DFT results

r2SCAN+rVV10 predicts that V2AlC(0001) (P63/mmc) grown on WSe2(0001) (P63/mmc) has a shortest distance across of 2.43 Å and an interface dipole of 0.733 eV.